Computed values

Within r2SCAN, CdN6 (C2) (+2.4% uniaxial strain along [100], other dimensions held) is found to have a theoretical direct band gap of 2.724 eV.

orthorhombic Au1 Si1 Sr2 (Amm2) was studied in r2SCAN, where its ΔH$_f$ equals -0.62 eV per atom.

MgBeSn2P2As2 (P1) (+2% biaxial strain in the (001) plane) was studied in PBEsol, where its lowest zone-center optical phonon frequency (negative if imaginary) equals 75.34 cm^-1.

trigonal Cl6 Li1 Rb1 Sn1 (P312) (+0.8% (0001) biaxial strain) was studied in HSE06, where its lowest zone-center optical phonon frequency (negative if imaginary) equals 45.42 cm^-1.

Within HSE06, monoclinic Ga1 K2 Se6 Tl1 (Cm) is found to have a theoretical direct band gap of 0.755 eV.

orthorhombic As1 Nb2 P2 Ta1 (Imm2) was studied in PBEsol (remark: without LO-TO splitting), where its highest optical phonon frequency at Γ equals 392 cm^-1.

MgLaNi2P2 (P-3m1) was studied in HSE06, where its bulk modulus B equals 124 GPa.

tetragonal C1 Ge4 Sn1 (I$\bar{4}$m2) (at p = 1 GPa) was studied in HSE06, where its volume equals 20.3 A^3/atom.

Within r2SCAN, InBPAs (Pmm2) is found to have a ρ$_{calc}$ of 5.046 g/cm3, an average nearest-neighbor distance ⟨d$_{NN}$⟩ of 2.215 angstrom, a cell length a of 3.627 angstrom, a unit-cell edge length b of 3.705 angstrom, a lattice constant c of 5.669 angstrom and an average distance from the B site to its 4 nearest neighbors of 2.133 angstrom.

Within PBEsol, monoclinic Cu1 Rh1 Ti1 (C2/c) (+4.5% (010) biaxial strain) is found to have a density of states N(E) averaged over approximately E$_F$ ± 0.2 eV of 0.547 states/eV per atom, a strain energy of 54.83 meV atom⁻¹ and a mean in-plane stress σ$_∥$ (positive = tensile) of 13.35 GPa.

cubic Ag1 F6 In1 Rb2 (Fm$\bar{3}$m) was studied in WC (remark: without LO-TO splitting), where its highest optical phonon frequency at Γ equals 499 cm^-1.

tetragonal Ga2 Mg1 Sb4 Si1 (I$\bar{4}$2m) was studied in r2SCAN, where its ρ$_{calc}$ equals 4.765 g/cm3, its average nearest-neighbor distance ⟨d$_{NN}$⟩ equals 2.636 angstrom, its cell length a equals 6.239 angstrom, its lattice constant c equals 12.15 angstrom and its average distance from the Sb site to its 4 nearest neighbors equals 2.680 angstrom.

Within r²SCAN-L, tetragonal B2 N1 P1 (P$\bar{4}$m2) is found to have a CBM effective mass of 0.35 m_0.

Within PBEsol, SrMnF6 (R-3m) is found to have a G$_{Hill}$ of 21.99 GPa, an aggregate Young's modulus Y (VRH) of 59.03 GPa, a C$_{11}$ of 80.56 GPa, a C$_{12}$ of 54.00 GPa, a C$_{13}$ of 39.76 GPa and a C$_{33}$ of 139.9 GPa.

orthorhombic Ca2 Ga2 O5 (Ima2) was studied in MACE-MPA-0+D3(BJ) (machine-learned potential), where its volume equals 12.3 A^3/atom.

Within PBEsol, rhombohedral La1 Na1 S2 (R$\bar{3}$m) (remark: without LO-TO splitting) is found to have a highest optical phonon frequency at Γ of 241 cm^-1.